r²SCAN+rVV10 run on pristine α-Al2O3(0001), Cl atom (bonded to Al, and to Al of the surface; one of 2 alike) of intact adsorbed AlMeCl2, coverage 0.73 per nm² finished: r(Cl-Al) = 2.43 angstrom, adsorbate–substrate bond distance d(Cl–Al) = 2.26 angstrom, Δz above the uppermost heavy atom of the adsorbate-free surface = 2.5 angstrom